First-principles data

Calculations on calcium incorporated on the silicon sublattice in zinc-blende carborundum with DFT (r2SCAN) (remark: the spin is unsure) yield a Ca site-projected magnetic moment inside the PAW augmentation sphere, defect charge -1 of 0.07 μ_B.